r2SCAN+rVV10 run on La-Rh-Bi compound La2RhBi4 (P-4m2) finished: reflectivity for light of wavelength 450 nm = 37 %, reflectivity for light of wavelength 550 nm = 40 %, reflectivity for light of wavelength 633 nm = 59 %, reflectivity for light of wavelength 650 nm = 61 %
r²SCAN run on SrMgCuGa2 (Imm2) finished: reflectivity for light of wavelength 450 nm = 56 %, reflectivity for light of wavelength 550 nm = 60 %, reflectivity for light of wavelength 633 nm = 55 %, reflectivity for light of wavelength 650 nm = 55 %